Computed values

compound; space group; case; method; remark; result
Sn2HfS6; -; two-dimensional (2D) nanosheet; HSEsol; -; calculated minimum direct band gap 2.332 eV
tetragonal AgCu3Al3; I4mm; -; r2SCAN; doubtful: it includes the strain energy of another functional's geometry; formation energy -0.11 eV/atom